Computed values

Cd2MgTe3(010) [No. 9], thickness t = 13.7 Å by HSE06 → calculated bandgap 2.40 eV
Ru4CoAu4 [I4/mmm] by PBEsol → calculated bandgap 0.00 eV
ordered PbSnSTe0.5Se0.5 [No. 12] by HSE12 (remark: doubtful: the cells may differ in a second way, such as a distortion that only some of them made, so their differences needn't come from the stated change) → calculated bandgap 0.40 eV
CaCu4Zn4(101) [No. 87], thickness t = 15.1 Å by HSE03 → calculated bandgap 0.00 eV
Cr3Te8Ti [No. 166], atomically thin sheet, 2-layer by PBEsol+DMFT → calculated bandgap 0.00 eV
Ag3AlGa2S6 [No. 157] by HSE06 → calculated bandgap 2.08 eV
RbFeMo2O8 [P-3] by PBEsol+DMFT (remark: not the ground state) → calculated bandgap 3.04 eV
Pd3Ta(100) [No. 11], thickness t = 9.5 Å by HISS → calculated bandgap 0.00 eV